Computed values

formula; case; method; remark; IR intensity per cell summed over both in-plane directions [km/mol]
amorphous SiO2 with 4.1 OH per nm²; "band of the bend of OH bonded to Si (the higher in wavenumber of 2 such; one mode per cell) at the reacting site after the step O-H* + Si(nPr)(OMe)3 → O-Si(OMe)3* + C3H8, 1.5 nm² cell"; DFT-PBEsol; "not checked against measurements; one small patch, and a learned potential made the glass; the product may have lower forms; rough, from few k-points"; 200